Crystal & Symmetry & measured & Method & Result \\
\hline
tetragonal ordered CdSn$_{0.5}$Si$_{0.5}$P$_2$ & I$\bar{4}$ & - & DFT (r2SCAN) & density 4.41 g/cm³; energy above competing phases 4 meV/atom; cohesive energy 3.18 eV/atom \\
monoclinic Hf$_2$IrGe & P2$_1$/m & - & DFT (r2SCAN) & density 13.77 g/cm³; energy above competing phases 24 meV/atom; cohesive energy 6.81 eV/atom; states at Fermi level 0.66 per eV per atom \\
monoclinic Mo$_2$As$_3$ & C2/m & - & DFT (r2SCAN) & density 7.93 g/cm³; energy above competing phases -18 meV/atom; cohesive energy 4.27 eV/atom; states at Fermi level 0.36 per eV per atom \\
orthorhombic Rb$_2$SnAs$_2$ & Ibam & - & DFT (r2SCAN) & density 3.96 g/cm³; energy above competing phases -17 meV/atom; cohesive energy 2.65 eV/atom \\
zinc-blende ZnPo & - & density 7.2 g/cm³ (sphalerite) & DFT (r2SCAN) & density 7.20 g/cm³; energy above competing phases -304 meV/atom; cohesive energy 2.14 eV/atom \\
HfZr2N4 & Pnma & - & DFT (r2SCAN) & density 8.47 g/cm³; energy above competing phases 50 meV/atom; cohesive energy 7.05 eV/atom \\
monoclinic Li$_2$SnS$_3$ & Cc & Li2SnS3 (monoclinic, C2/c): density 3.507 g/cm³ (X-ray density) & r2SCAN+rVV10 & density 2.90 g/cm³; energy above competing phases 16 meV/atom; cohesive energy 3.71 eV/atom \\
tetragonal Ba$_2$Cu$_6$P$_5$ & I4/mmm & - & r2SCAN+rVV10 & density 5.85 g/cm³; energy above competing phases 33 meV/atom; cohesive energy 4.14 eV/atom; states at Fermi level 0.44 per eV per atom \\
triclinic Cu$_2$ZnSiTeSe$_3$ & P1 & - & r2SCAN+rVV10 & density 5.49 g/cm³; energy above competing phases 24 meV/atom; cohesive energy 3.57 eV/atom \\
cubic Zr$_3$Ag & Pm$\bar{3}$m & - & DFT (r2SCAN) & density 7.45 g/cm³; cohesive energy 4.92 eV/atom; states at Fermi level 1.555 per eV per atom \\
trigonal Bi$_4$GeSe$_7$ & P$\bar{3}$m1 & - & r2SCAN+rVV10 & density 7.24 g/cm³; energy above competing phases 16 meV/atom; cohesive energy 3.14 eV/atom \\
trigonal TaFe$_4$Ir & P3m1 & - & DFT (r2SCAN) & density 12.39 g/cm³; energy above competing phases 53 meV/atom; cohesive energy 5.79 eV/atom; states at Fermi level 0.49 per eV per atom \\
tetragonal MnNi$_5$As & P4/mmm & - & r2SCAN+rVV10 & density 8.46 g/cm³; energy above competing phases 51 meV/atom; cohesive energy 4.61 eV/atom; states at Fermi level 0.65 per eV per atom \\
hexagonal TbB$_2$ (terbium diboride) & P6/mmm & density 8.34 g/cm³ (hexagonal, theoretical density) & DFT (r2SCAN) & density 8.13 g/cm³; energy above competing phases 17 meV/atom; states at Fermi level 0.30 per eV per atom \\
orthorhombic Sc$_5$As$_4$Te & Immm & - & DFT (r2SCAN) & density 5.04 g/cm³; energy above competing phases 31 meV/atom; cohesive energy 4.94 eV/atom; states at Fermi level 0.21 per eV per atom \\
α-tricadmium tellurate & - & - & DFT (r2SCAN) & density 7.42 g/cm³; energy above competing phases 10 meV/atom; cohesive energy 3.56 eV/atom \\